Task: estimate the r2SCAN meta-GGA result for a (010) slab of CdMg₃S₄ (space group Pmn2₁, No. 31).
Answer: ionization potential 6.65 eV

Task: estimate the r2SCAN meta-GGA result for LiMg5Ga3 (space group P63/mcm).
Answer: incompressibility 47 GPa

Q: What does r2SCAN meta-GGA give for HfTiSb (space group I4/mmm)?
A: The incompressibility is 128 GPa.

Task: estimate the optB86b-vdW result for Pd2AuTe6 (space group P-31m).
Answer: magnetic moment per atom 0.00 μB per atom

Task: estimate the r2SCAN meta-GGA result for the (100) surface of Si2BP (space group I212121).
Answer: surface energy per unit area 1.58 J/m2

Q: What does HSE06, as a correction to r²SCAN+rVV10 give for the (010) surface of PtGeSe (space group Pca21)?
A: The E_vac − E_VBM (HSE06) is 5.88 eV and the HSE06 electron affinity of the most stable surface is 4.79 eV.

Q: What does r2SCAN meta-GGA give for GdGe₂Ni₂ (space group I4/mmm, No. 139)?
A: The modulus of rigidity (G) is 52 GPa and the elastic modulus (E) is 138 GPa.

Task: estimate the r2SCAN meta-GGA result for P₃Sr (space group C2/m, No. 12).
Answer: donor level depth E_C − E_D (hydrogenic model) 31.5 meV, a_B* of a hydrogen-like donor 16.0 Å and total (electronic + ionic) dielectric constant ε_0 for screening of a point charge 14.2

Q: What does G0W0 with spin-orbit coupling give for Ag₇Al₈S₁₆Tl (space group I-4, No. 82)?
A: The theoretical band-gap energy is 2.25 eV.

Q: What does r2SCAN meta-GGA give for BC₇Zr₈ (space group Fm-3m, No. 225) (no spin)?
A: The formation energy per atom is -0.92 eV per atom.

Task: estimate the r2SCAN meta-GGA result for a (001) slab of Cu₂S₂SnTe (space group Cmc2₁, No. 36).
Answer: surface energy per unit area 0.28 J/m2

Q: What does r²SCAN+rVV10 give for Ca3Hg (space group Pnma)?
A: The incompressibility is 26 GPa.

Q: What does r²SCAN+rVV10 give for a (110) slab of InMgSc₃ (space group I4mm, No. 107)?
A: The surface energy per unit area is 1.27 J/m2.

Q: What does the study of doping limits (r²SCAN, against HSE06's band edges) give for Al₇InN₈ (space group Cm, No. 8)?
A: The upper limit of the Fermi level under n-type doping, measured down from the CBM is 0.14 eV and the VBM-referenced Fermi energy at the hole-doping limit is 0.13 eV.

Task: estimate the r2SCAN meta-GGA result for a (20-21) slab of Ni₂Pt₃Sr (space group P6/mmm, No. 191).
Answer: surface energy per unit area 1.62 J/m2

Q: What does r2SCAN meta-GGA give for the (111) surface of ScPtCu2 (space group I4/mmm)?
A: The work function φ is 4.03 eV.

Task: estimate the the study of doping limits (r²SCAN, against HSE06's band edges) result for chalcopyrite AlCuS₂.
Answer: VBM-referenced Fermi energy at the hole-doping limit -0.28 eV and upper limit of the Fermi level under n-type doping, measured down from the CBM 1.47 eV

Task: estimate the r2SCAN meta-GGA result for a (101) slab of AgBa₂InO₄ (space group P4/mmm, No. 123) (remark: may be polar).
Answer: surface energy per unit area 0.84 J/m2

Task: estimate the the study of doping limits (r²SCAN+rVV10, against HSE06's band edges) result for monoclinic As₂Se₃.
Answer: VBM-referenced Fermi energy at the hole-doping limit -0.08 eV and upper limit of the Fermi level under n-type doping, measured down from the CBM 0.23 eV

Q: What does r²SCAN+rVV10 give for a (210) slab of L21 GaNi₂Sc (no spin)?
A: The surface energy per unit area is 2.12 J/m2.

Q: What does r²SCAN+rVV10 give for sillenite Bi₁₂O₂₀Ti?
A: The magnetic moment per atom is 0.00 μB per atom.

Task: estimate the r²SCAN+rVV10 result for the (310) surface of A15 Nb3Sn (space group Pm-3n).
Answer: surface energy per unit area 2.37 J/m2

Q: What does r²SCAN+rVV10 give for ErNiIn (space group P-62m)?
A: The incompressibility is 102 GPa.

Q: What does r²SCAN+rVV10 give for Au₂Sb₂Tl (space group C2/m, No. 12)?
A: The theoretical band-gap energy is 0.00 eV.